{"formula": "Ba6O10SiSn", "sg": "I-42m", "xc": "MACE-MPA-0 (machine-learned potential)", "frequency of the lowest Γ-point optical mode (negative values denote imaginary frequencies) [1/cm]": -68.39}
{"formula": "fergusonite yttrium tantalate", "sg": "C2/c", "xc": "PET-OMat-S (machine-learned potential)", "frequency of the lowest Γ-point optical mode (negative values denote imaginary frequencies) [1/cm]": 109.8}
{"formula": "LiNbS4Sc", "sg": "P2/m", "xc": "SevenNet-l3i5 (machine-learned potential)", "frequency of the lowest Γ-point optical mode (negative values denote imaginary frequencies) [1/cm]": 69.50}
{"formula": "ordered Sn0.25Si0.75", "sg": "Pm", "xc": "PBEsol", "frequency of the lowest Γ-point optical mode (negative values denote imaginary frequencies) [1/cm]": 45.75}